{"formula": "rhombohedral Mg₂IrInO₆", "sg": "#146", "case": "neutral indium-on-iridium antisite, supercell size: 40 atoms, reference: pure elements", "xc": "PBEsol", "remark": "not the ground state", "formation energy [eV]": -1.53}
{"formula": "monoclinic Ca₃Ag₂Al₉", "sg": "#12", "case": "germanium at the aluminum position (8-fold site), site fraction 1/18", "xc": "HSE06", "density of states within about 0.4 eV of the Fermi level [states/eV per atom]": 0.257}